Formula; Space group; System; Method; Remark; Result
Zr₂TiAu; P4/mmm; -; r2SCAN; -; "DOS near E_F (about ±0.2 eV) 0.858 states/eV per atom; average electron speed at the Fermi level 2.627 10⁵ m/s; G_H 45.21 GPa; VRH Young's modulus 120.5 GPa; elastic constant C11 183.7 GPa; elastic constant C12 64.63 GPa"
Ti₂Mo₂Rh; I4/mmm; -; HSEsol; -; DOS near E_F (about ±0.2 eV) 0.264 states/eV per atom
cubic perovskite BaMoO₃; -; -; r2SCAN-L; -; DOS near E_F (about ±0.2 eV) 0.407 states/eV per atom
Ru2SiP; P4/mmm; -; HISS; -; DOS near E_F (about ±0.2 eV) 0.308 states/eV per atom
Co₃N; P6₃22; (112̄0) in-plane biaxial strain of -0.75%; HISS; doubtful: the cell isn't fully relaxed; "DOS near E_F (about ±0.2 eV) 0.187 states/eV per atom; spin polarisation in the vicinity of the Fermi level -20.59 %; maximum atom-resolved spin moment 2.407 Bohr magnetons; energy relative to the unstrained structure -47.72 meV per atom; average in-plane normal stress (+ tensile, − compressive) 7.172 GPa"
Ta4Au; I4/m; +2% biaxial strain in the (110) plane, other dimensions held; PBEsol; -; "DOS near E_F (about ±0.2 eV) 0.890 states/eV per atom; energy relative to the unstrained structure 19.41 meV per atom; average in-plane normal stress (+ tensile, − compressive) 8.409 GPa"
EuLaZn₃In; P3m1; -; PBEsol; -; "DOS near E_F (about ±0.2 eV) 1.349 states/eV per atom; spin polarisation in the vicinity of the Fermi level 37.70 %; G_H 23.75 GPa; VRH Young's modulus 59.72 GPa; elastic constant C11 112.1 GPa; elastic constant C12 32.25 GPa"
SrCaLa₂Au; P4/mmm; same cell size and shape as SrCaLa₂Rh; HSE06; -; DOS near E_F (about ±0.2 eV) 1.160 states/eV per atom
LaCuPdIn; R3m; same cell size and shape as LaPtPdIn; r2SCAN; -; "DOS near E_F (about ±0.2 eV) 0.702 states/eV per atom; average electron speed at the Fermi level 4.469 10⁵ m/s; direction-averaged ω_p 4.803 eV; Drude plasma frequency for light polarized in the basal plane 5.504 eV; unscreened plasma frequency along c 2.933 eV; direction-averaged ρλ 12.15 10⁻¹⁶ Ω m²"
Hf4AgCu; P4/mmm; -; r2SCAN-L; -; DOS near E_F (about ±0.2 eV) 0.494 states/eV per atom
Ta₂PtPd; Amm2; same cell size and shape as Zr₂PtPd; HSE06; -; "DOS near E_F (about ±0.2 eV) 0.815 states/eV per atom; average electron speed at the Fermi level 2.987 10⁵ m/s"
BaMgRh₂N₂; P4/mmm; same cell size and shape as CaMgRh₂N₂; WC; -; DOS near E_F (about ±0.2 eV) 0.691 states/eV per atom
NiB; Cmcm; +4.5% shear deformation between [010] and [100]; HSE03; -; "DOS near E_F (about ±0.2 eV) 0.208 states/eV per atom; average electron speed at the Fermi level 6.245 10⁵ m/s; energy relative to the unstrained structure 7.058 meV per atom; shear component of the stress tensor 6.399 GPa"
ScAgGa; P6̄m2; -; optB88-vdW; -; "DOS near E_F (about ±0.2 eV) 0.752 states/eV per atom; average electron speed at the Fermi level 4.046 10⁵ m/s"
TiN; P6̄2m; -; TASK; -; DOS near E_F (about ±0.2 eV) 0.789 states/eV per atom
TiTaRuAl; Pmmm; -; PBEsol; -; "DOS near E_F (about ±0.2 eV) 0.831 states/eV per atom; average electron speed at the Fermi level 3.817 10⁵ m/s; direction-averaged ω_p 5.028 eV; direction-averaged ρλ 9.221 10⁻¹⁶ Ω m²"